Computed values

crystal & symmetry & system & functional & remark & result \\
\hline
Ga-site vacancy with H added, near the interface of Al$_{2}$SiO$_{5}$ on GaN(0001) & - & 3.5 Å inside GaN from interface 1, Al$_{2}$SiO$_{5}$/GaN on the (0001) Ga face & HISS & one site in one model; the defect moves or rebonds away from this site; includes a wider rearrangement of the stack; an unsure charge correction; not checked against measurements & H binding energy at fixed charge state q = +4 (free-atom reference, positive = bound) 4.03 eV; H binding energy at fixed charge state q = +3 (free-atom reference, positive = bound) 4.25 eV; energy cost of removing the bound H as a free atom with the Fermi energy at the valence band edge E$_{v}$ of GaN 4.03 eV \\
Mo-site-doped 2H-MoS$_{2}$ (P63/mmc) with an atomic ratio Nb/(Mo + Nb) of 3.12% (5.8×10²⁰ cm⁻³) & - & layered crystal in bulk form, neutral dopant superlattice, r2SCAN+rVV10 cell parameters of the undoped host, SOC excluded & r2SCAN on r2SCAN+rVV10 geometries & the same calculation in HSE06 missed its lab check & theoretical doped-minus-undoped band gap difference using the host-like band edges -0.033 eV \\
the reactant complex of the gas-phase protolysis MoBr4 + CH3OH → Mo(CH3O)Br3 + HBr & - & triplet & ωB97X-D3(BJ) & - & ΔS(298 K, 1 bar) relative to separated reactants -143.1 J/(mol K); Hirshfeld charge of the first reactant fragment -0.18 e; fragment spin population of reactant 1 1.96 \\
unpassivated β-Ga$_{2}$O$_{3}$ (010) surface & - & etch step CH3F(g) → CH3 (on 1 O) + F (on 2 Ga), with the surface's Ga-O parted (CH3F breaking its C-F bond), 1.37 nm² surface cell & transition-state theory on rev-vdW-DF2//r2SCAN+rVV10 & not checked against measurements; the surface is metastable, as it has a lower form & log10 of the rate of passage through the TS in s⁻¹ per free site from the gas-phase reactant at 1 Torr and 250 °C -4.7; log10 of the rate of passage through the TS in s⁻¹ per free site from the gas-phase reactant at 1 Torr and 600 °C -1.9; log₁₀[k(25 °C)/s⁻¹] for reaction from the adsorbed complex -9.9; log₁₀[k(250 °C)/s⁻¹] for reaction from the adsorbed complex -0.5; log₁₀[k(600 °C)/s⁻¹] for reaction from the adsorbed complex 4.5 \\
SiH$_{2}$Br$_{2}$* → SiHBr$_{2}$* + H* on the Si-terminated (10$\bar{1}$1) surface of hexagonal MoSi$_{2}$ & - & - & rev-vdW-DF2 & not checked against measurements; the surface itself rearranges; a bond is so stretched that an adsorbate may be little more than its pieces & ΔE$_{rxn}$ (species adsorbed separately) -1.10 eV \\
Si$_{3}$N$_{4}$ on the polar planes of Al$_{0.25}$Ga$_{0.75}$N & - & N atom (bonded to 2 Al at 1.90 to 1.96 Å and 2 Ga at 1.92 to 1.95 Å; 2.3 Å from the defect's centre; 5.9 Å into the Al0.25Ga0.75N from the interface at the N face (000-1) of Al0.25Ga0.75N) at interstitial H (charge -1; 4.6 Å into the Al0.25Ga0.75N from the interface at the N face (000-1) of Al0.25Ga0.75N) in a stack & HSE06 ΔSCF & atoms' shifts narrowly missed their lab check; one small model of the interface & N 1s binding energy minus its average over interior sites of the Al$_{0.25}$Ga$_{0.75}$N without the defect -0.71 eV \\
elementary step cyclo[C(CH$_{2}$)CHCHCHCH]* → cyclo[C(CH)CHCHCHCH]* + H* on Si-terminated HfSi (210), axes b < c < a & - & - & harmonic transition-state theory on rev-vdW-DF2 & this method missed its lab check on barriers & log₁₀ of the forward rate constant k$_{f}$ (s⁻¹) at 200 °C 2.5; log₁₀ of the forward rate constant k$_{f}$ (s⁻¹) at 300 °C 4.4; log₁₀ of the forward rate constant k$_{f}$ (s⁻¹) at 400 °C 5.6; log₁₀(k_−1/s⁻¹), reverse step, per site with θ = 1 for each reacting adsorbate, T = 300 °C 6.9; log10 of the reaction probability per gas-surface collision at 300 °C 0.0 \\
one Zr atom on a substrate-free 1T-TiS$_{2}$ single layer with an isolated S vacancy in the upper atomic plane of S & - & - & r2SCAN+rVV10 & not checked against measurements; the atom pulls one of the sheet's from its place; a trap on the path costs more to leave; from below, a trap on the path costs more to leave; assumes that the spin changes freely & penetration barrier from above, relative to the landing site 0.98 eV; through-layer migration barrier for an atom landing on the lower face, relative to its landing site 0.93 eV \\
substitutional N on an O site with added F near the amorphous Al$_{2}$O$_{3}$/amorphous InGaZnO$_{4}$ interface & - & d$_{int}$ = 6.5 Å (in a-InGaZnO$_{4}$, from interface #1) & HSE06 & one site in one model; includes a wider rearrangement of the stack; an unsure charge correction; its depth differs with its charge; not checked against measurements & F binding energy at fixed charge state q = +6 (free-atom reference, positive = bound) 4.91 eV; binding energy E$_{b}$ referenced to an isolated F atom, positive for a bound state, for the Fermi level at the valence band maximum of amorphous InGaZnO$_{4}$ 2.61 eV; F binding energy with E$_{F}$ at midgap of a-InGaZnO$_{4}$ (free-atom reference, positive = bound) 3.92 eV \\
RhSi & Pnma & vanadium at an interstitial site & r2SCAN & not checked against measurements & solution energy of V relative to bulk V 2.98 eV \\
amorphous In-Ga-Zn oxide (In:Ga:Zn = 3:2:1) & - & O atom (bonded to 3 In and 1 Zn; 3.64 Å from the defect) at an O vacancy (charge +2; the missing O was bonded to 1 In, 1 Ga and 1 Zn; nearest metals Ga at 2.1 Å, Zn at 2.1 Å, In at 2.2 Å, Ga at 3.1 Å and Ga at 3.3 Å) & r2SCAN & not checked against measurements; a learned potential made the glass; without the cell's charged background, about 0.2 eV higher per unit of positive charge; with the core hole its sign may differ & initial-state contribution to the O 1s binding energy shift from the average over O atoms in the defect-free film 0.48 eV; defect-induced initial-state shift in the O 1s binding energy of the same atom 0.09 eV \\
CuF(CF3COCHCOCF3) + e⁻ → CuF + [CF3COCHCOCF3]⁺ (rearranged) + 2 e⁻, gas phase & - & hfac: hexafluoroacetylacetonato & ωB97M-V//ωB97X-D3(BJ) & not checked against measurements & reaction threshold energy from thermochemistry at 0 K 13.17 eV \\
OH-terminated amorphous SiO$_{2}$ (4.1 OH nm⁻²) & - & band of the symmetric C-H stretch of CH3 bonded to C (mixed with the antisymmetric C-H stretch of CH2 bonded to C and N; the higher in wavenumber of 2 such; one mode per cell) at the reacting site before the step (O)2Hf(NEtMe)2* + H2O → (O)2Hf(NEtMe)(OH)* + HNEtMe (earlier: Hf(NEtMe)4 binds at O-H and loses NEtMe as HNEtMe, then the grafted group loses NEtMe as HNEtMe to another O-H), cell area 1.5 nm² & PBEsol & one small patch, and a learned potential made the glass & average interatomic distance in the bonds that stretch 1.103 Å \\
oxygen vacancy (V_O) in the vicinity of the β-Ga$_{2}$O$_{3}$($\bar{2}$01)/amorphous SiO$_{2}$ interface & - & β-Ga$_{2}$O$_{3}$, d = 1.0 Å from interface 1 & TASK & one site in one model; the same calculation in HSE06 missed its lab check & (+2/0) defect level above E$_{V}$ of β-Ga$_{2}$O$_{3}$ 1.63 eV \\
Ga_Hf near the a-HfO$_{2}$/a-In$_{3}$GaZn$_{2}$O$_{8}$ interface & - & 5.8 Å from interface 1 in a-HfO$_{2}$, coordinated by 6 O & r2SCAN & one site in one model; a metastable level in HSE06; involves a charge at which the stack's own anions bond to each other; the same calculation in HSE06 missed its lab check & thermodynamic charge-state transition energy (+1/0) measured from the valence band top of amorphous In$_{3}$GaZn$_{2}$O$_{8}$ 0.30 eV \\
fluorinated monoclinic ZrO$_{2}$($\bar{1}$11) surface at a F coverage of 18.0 nm⁻² & - & reaction ZrH3* + F* + H2(g) → ZrH4* + HF(g) at a top Zr atom (originally bonded to 6 F; already out on the surface, 6.4 Å from its lattice site), reconstructed surface, 1.33 nm² cell & RPBE//r2SCAN+rVV10 & not checked against measurements; includes a rearrangement of the surface; the surface has many rebuilt forms, and lower ones may exist; the surface is metastable, as it has a lower form & ΔE$_{uptake}$ of the ligand 2.00 eV \\
W & Im-3m & solute Ru on the (110) surface, unreconstructed, with the step along [1-11], on the vicinal (5 4 -1) surface with terraces 11.6 Å wide, one Ru per 8.2 Å of step, with Ru in place of a top-layer W atom at the step's foot & PBEsol & converged only to about 0.04 eV & change in work function (Φ − Φ$_{clean}$) 0.00 eV \\
surface-bound N atom on a slab of NiAl(110) with Al and Ni in the top layer & - & adsorbate density 10.0 N nm⁻² (7/cell), lowest-energy position of the weakest-bound atom, remaining adsorbates on the surface & rev-vdW-DF2 & the layer reconstructs the surface, and other reconstructions may be lower; metastable, as a structure with a displaced host atom lies over 1 eV lower & N height above the topmost atoms of the clean surface 1.01 Å; N–Al nearest-neighbour distance 1.80 Å; N–Ni nearest-neighbour distance 2.02 Å; d(N–N) to the nearest other atom of the adlayer 2.84 Å; atoms-in-molecules (AIM) charge of nitrogen -1.73 e \\
AuAl$_{2}$ & Fm$\bar{3}$m & Br bound to the Au vacancy, vacancy creation plus Br insertion beside 8 Al, HBr dissociating to supply Br and give off H$_{2}$, removed Au at the pure element's chemical potential & r2SCAN & not checked against measurements & solution energy without ZPE correction 3.33 eV; dissolution energy including zero-point vibrational energy 3.31 eV \\
wurtzite AlN & P63mc & Si on Al's site next to a vacancy of Al, net spin 2 μB at charge 0 and 1 μB at charge -1 & HISS & such barriers missed their lab check, and real ones can be far lower & Marcus-theory energy barrier to hole capture, initial charge -1 0.73 eV \\
perovskite SrZrO3 with 1 Al for Zr and 1 interstitial H in 8 formula units & - & lowest arrangement found, stress-free, space group P1 & r2SCAN+rVV10 & not checked against measurements & fraction of O character at the top of the valence band 0.96; fractional contribution of zirconium to the conduction band edge 0.81; fractional contribution of strontium to the conduction band edge 0.10; fractional contribution of oxygen to the conduction band edge 0.08 \\
Ir* on Si-terminated IrSi(011) (b < a < c) pre-covered with 16.5 Si nm⁻² & - & surface cell area 1.57 nm² & optB88-vdW//rev-vdW-DF2 & the same calculation in rev-vdW-DF2 missed its lab check on clean surfaces; the surface itself rearranges & E$_{f}$ vs. bulk Ir -1.40 eV; shift in adsorption energy vs. the clean surface (positive if weaker) -2.49 eV \\
B3 AlAs & - & indium at an interstitial site, lowest-energy state along the hop path & PBEsol & a rival form or path lies close; not checked against measurements & relaxation volume (charge state +1, electron reservoir at the VBM) 23.8 Å3; ΔV$_{rel}$ (q = +1, E$_{F}$ = E$_{C}$) 20.1 Å3 \\
amorphous Ga-Zn oxide (Ga:Zn = 1:5) & - & H atom (of a hydroxyl; nearest O at 0.993 and 2.90 Å; its O has Zn at 2.03 Å (which has 4 O), Zn at 2.07 Å (5 O), Zn at 2.24 Å (4 O)) at interstitial H (charge -1; as a hydroxyl; nearest metals Zn at 2.2 Å, Zn at 2.3 Å, Zn at 2.3 Å, Zn at 2.4 Å and Zn at 2.5 Å) & LAK on r2SCAN geometries & such values missed their lab check, which had only other elements; a learned potential made the glass; it may ionize in a larger cell; metals trap two of the electrons, and in HSE06 such forms are almost never as stable as charge +1 & C_Q(²H) 0.219 MHz; asymmetry parameter η of the electric field gradient tensor 0.07 \\